MACE-MPA-0 (machine-learned potential) gives HgMg2ZnSeTe3 (Amm2, orthorhombic) a S-wave velocity of the polycrystalline material of 1.714 km s⁻¹ and a Debye temperature from elastic constants of 179.8 K.